Computed values

Crystal  Symmetry  Case  Method  Remark  Result  observed
BiPbPdCo  Amm2, no. 38  -  PBE  -  maximum spin magnetic moment on a single atom 1.310 μB  -
wolframite-type zinc tungsten oxide  -  uniaxial [100] strain of +1.5%  PBEsol  -  longest Zn bond length in the first coordination shell 2.200 Å; ⟨ε⊥⟩ -0.479 %  -
PtVSr2O6  P4/mmm, no. 123  -  PBE  doubtful  near-Fermi-level density of states (DOS, window half-width ≈ 0.2 eV) 0.170 states/eV per atom; spin polarization P close to the Fermi level 10.51 %; maximum spin magnetic moment on a single atom 0.185 μB  -
Ni2CoSi6  P-3m1, no. 164  under uniaxial strain of +2.4% in the [0001] direction, other dimensions fixed  PBEsol  doubtful  strain energy 6.924 meV/atom  -
MoW2Ta  P2/m, no. 10  (001) in-plane biaxial strain of +1.5%  MACE-MPA-0 (machine-learned potential)  -  atomic volume 16.7 Å³ per atom  -
NbVHfN3  Imm2, no. 44  with the lattice vectors of HfTiNbN3  PBEsol  -  near-Fermi-level density of states (DOS, window half-width ≈ 0.2 eV) 0.449 states/eV per atom  -
Ti3WO8  Cmmm, no. 65  -  PBEsol  -  net magnetic moment μ 0.00 μB per atom  -
WVCN  R3m, no. 160  -  RPBE  -  near-Fermi-level density of states (DOS, window half-width ≈ 0.2 eV) 0.452 states/eV per atom; Fermi-surface average of vF 4.435 10⁵ m/s  -
AgCo6W3Nb3  Cm, no. 8  -  PET-MAD-S 1.6 (machine-learned potential)  -  atomic volume 13.5 Å³ per atom  -
Mn4Sc3LuSi4  Pm, no. 6  -  PBE  -  maximum spin magnetic moment on a single atom 2.640 μB  -
A-type lanthanum sesquioxide  -  under uniaxial strain of +2% in the [0001] direction, other dimensions fixed  SevenNet-l3i5+D3(BJ) (machine-learned potential)  -  strain energy 2.543 meV/atom; σ (uniaxial, tension positive) 2.487 GPa  -
spinel mercury thiochromite  -  -  revTPSS  -  net magnetic moment μ 0.86 μB per atom  saturation moment per atom 0.757 μB (spinel, 4 K)
Pd6Ge2Si  P-62m, no. 189  P-62m configuration, 42% heteroatomic pairs  PBEsol  doubtful: it includes the strain energy of another functional's geometry  formation energy from the elements -0.59 eV atom⁻¹  -
Li2TaNbO6  R-3  -  SevenNet-l3i5 (machine-learned potential)  -  VRH shear modulus G 85.06 GPa; Young's modulus (Voigt–Reuss–Hill average) 211.6 GPa; elastic modulus C11 244.7 GPa; elastic modulus C12 58.95 GPa; elastic modulus C13 97.71 GPa; elastic modulus C33 244.4 GPa  -
Sn2Au2CuAg3  Pm, no. 6  -  PBEsol  -  density ρ 12.02 g/cm³; mean nearest-neighbour (NN) spacing 2.833 Å; lattice constant a 5.005 Å; unit-cell parameter b 4.697 Å; lattice parameter c 5.985 Å; β angle of the conventional unit cell 90.34 degrees  -
Zr2TiO6  C222, no. 21  -  PBEsol  -  density ρ 2.594 g/cm³; mean nearest-neighbour (NN) spacing 1.873 Å; lattice constant a 6.121 Å; unit-cell parameter b 10.30 Å; lattice parameter c 6.625 Å; ⟨d⟩ from the Zr site to its 4 NNs 1.955 Å  -
Zr5C2N3  C2/m  -0.75% uniaxial strain along [100]  r2SCAN  -  lattice constant a 10.30 Å; unit-cell parameter b 4.635 Å; lattice parameter c 7.323 Å; density ρ 6.978 g/cm³; mean nearest-neighbour (NN) spacing 2.296 Å; shortest Zr nearest-neighbour distance 2.287 Å  -
Pt3WSi4  Pm, no. 6  -  PET-OMAD-S (machine-learned potential)  -  compression modulus 191 GPa  -
Ga4In3P7  R3m, no. 160  biaxially strained by -4.5% in the (0001) plane, cell otherwise fixed  PET-OMat-S (machine-learned potential)  -  strain energy 52.74 meV/atom; mean in-plane stress (negative in compression) -8.872 GPa  -
Al2BiVO6  R3, no. 146  -  LDA  -  calculated E_gap 0.00 eV  -
IrPdSi2  Pmn21  -3% biaxial strain in the (001) plane  PBEsol  -  calculated E_gap 0.00 eV  -
PbSnSSe  R3m  -  PBEsol  -  calculated Eg^dir 1.481 eV  -
Ta5WN6  Cm  -  PET-OMAD-S (machine-learned potential)  -  formation energy from the elements -1.15 eV atom⁻¹  -
trigonal trimagnesium diarsenide  -  -  LDA  -  wavenumber of the lowest-lying optical phonon at the Brillouin zone centre (negative if imaginary) 111.5 cm^-1  -